First-principles data

[r2SCAN meta-GGA] monoclinic Cs2Ac2SeS3 in Pm, +1.6% [100] uniaxial strain: static dielectric constant κ = 11.5
[DFT (PBEsol)] triclinic Zn4SeS3Br4 in P1: static dielectric constant κ = 8.4